Computed values

We ran r2SCAN+U on CsCoMn2O6 (space group P63/mcm, #193) and found that its density is 4.43 g/cm³ and its energy above competing phases is -71 meV/atom. When K3C4S (space group R-3m, #166) is calculated with PBEsol, the density is 1.71 g/cm³, the energy above competing phases is 28 meV/atom and the states at Fermi level is 0.20 per eV per atom. When ScSe2 (space group C2/m) is calculated with r2SCAN, the density is 4.85 g/cm³, the energy above competing phases is 98 meV/atom and the cohesive energy is 4.57 eV/atom. We ran r2SCAN+rVV10 on RbBaSb (space group P63/mmc, #194) and found that its density is 4.82 g/cm³, its energy above competing phases is -67 meV/atom and its cohesive energy is 2.97 eV/atom. We ran r2SCAN on Ba3Hg5 (space group P63/mcm, #193) and found that its density is 8.26 g/cm³, its energy above competing phases is 151 meV/atom, its cohesive energy is 1.49 eV/atom and its states at Fermi level is 0.81 per eV per atom. We ran r2SCAN+rVV10 on AgAuGaAlTe4 (space group I-4, #82) and found that its density is 6.34 g/cm³, its energy above competing phases is 26 meV/atom and its cohesive energy is 3.27 eV/atom. We ran r2SCAN+rVV10 on TlAlSe2 (space group I4/mcm, #140) and found that its density is 6.25 g/cm³, its energy above competing phases is -71 meV/atom and its cohesive energy is 3.75 eV/atom. When Pd6SiSe2 (space group P-62m, #189) is calculated with PBEsol, the density is 10.00 g/cm³, the energy above competing phases is 20 meV/atom and the states at Fermi level is 0.43 per eV per atom. When Be2TeSe (space group I-42d) is calculated with r2SCAN+rVV10, the density is 4.75 g/cm³, the energy above competing phases is 27 meV/atom and the cohesive energy is 3.92 eV/atom. We ran r2SCAN on Nb3Tc4Al2 (space group I4/mmm, #139) and found that its density is 8.68 g/cm³, its energy above competing phases is -12 meV/atom, its cohesive energy is 6.19 eV/atom and its states at Fermi level is 0.42 per eV per atom. When Sr3Al2Si3O12 (space group Ia-3d, #230) is calculated with r2SCAN, the density is 4.39 g/cm³, the energy above competing phases is 82 meV/atom and the cohesive energy is 6.24 eV/atom. We ran r2SCAN on BiVO4 (space group R3m, #160) and found that its density is 5.81 g/cm³, its energy above competing phases is 127 meV/atom and its cohesive energy is 5.04 eV/atom. As measured, BiVO4 (pucherite, Pbcn) has a density of 6.57 g/cm³.